Within DFT (PBEsol), GeSiN2O in No. 4 (biaxially strained by +1.5% in the (100) plane) (remark: doubtful: it includes the strain energy of another functional's geometry) is found to have a strain energy of 5.795 meV atom⁻¹.

Within PET-OMat-S (machine-learned potential), Ti2CN in R-3m (+1.5% biaxial strain in the (0001) plane) is found to have a strain energy of 7.247 meV atom⁻¹ and a mean in-plane stress σ∥ (positive = tensile) of 7.726 GPa.